{"compound": "the reaction Ru(CH2CHCHCH2)(PhEt)* → Ru(CH2CHCHCH2)* + PhEt* on Ru(10-11)", "system": "PhEt: ethylbenzene", "method": "rev-vdW-DF2", "TS imaginary mode frequency with a frozen slab (absolute value) [cm^-1]": 65, "net Bader charge of the adsorbate at the transition state [e]": -0.88, "change in forward activation energy on including zero-point energy [eV]": -0.04}
{"compound": "reaction Co(iPr-dad)2* → Co(CH3CH(CH3)NCHCNCH(CH3)CH3)(iPr-dad)* + H* on Co/Si-terminated CoSi(100) precovered with 20.5 Co per nm²", "system": "1.56 nm² cell, iPr-dad: 1,4-diisopropyl-1,4-diazabutadiene", "method": "rev-vdW-DF2", "remark": "the surface itself rearranges; DFT didn't follow the whole path", "TS imaginary mode frequency with a frozen slab (absolute value) [cm^-1]": 698, "net Bader charge of the adsorbate at the transition state [e]": -1.23, "change in forward activation energy on including zero-point energy [eV]": -0.08}